GaN, point defect Co_Ga, charge 0, spin 2, about Cs symmetry, nucleus: Ga with 4 N at 1.94 to 1.95 Å, 3.18 Å from the atom with the most spin, mean of 2 alike, the higher in isotropic coupling's size of 2 such by DD-PBE0 on HSE06 geometries (remark: the isotropic part lacks core polarization) => gallium-69 contact hyperfine constant 6.81 MHz, b(⁶⁹Ga) (axial hf term, A∥ = a + 2b) 1.47 MHz